Calculated properties

Compound & Symmetry & System & Method & Remark & Result \\
\hline
Rb2CdSn & Cmcm & - & PBEsol & - & calculated Eg 0.16 eV \\
GaNi2V & P6_3/mmc & neutral missing Ga atom, 32-atom cell, chemical potentials of the pure elements & BEEF-vdW & doubtful: it includes the strain energy of another functional's geometry & formation energy 2.11 eV \\
Pd6ZrLa & P4/mmm & neutral Pd on the Zr site, cell size N_atoms = 32 & v2-sregTM & - & electronic density of states near the Fermi level (within about 0.4 eV) 0.464 states/eV per atom \\
Mg5CaP4 & P-3m1 & (11-20) surface plane, film thickness 6.3 Å & BEEF-vdW & - & calculated Eg 0.94 eV \\